Computed values

With WC, we obtain for the (110) surface of Cs2TaF2Br4 (C2/m) (18.3 Å film) a density of states within about 0.2 eV of the Fermi level of 0.533 states/eV per atom.
Calculations on the tetragonal NiRu4Zr5 (110) surface (P4/mmm, #123) (6.8 Å thick film) with r²SCAN yield a density of states within about 0.2 eV of the Fermi level of 0.708 states/eV per atom.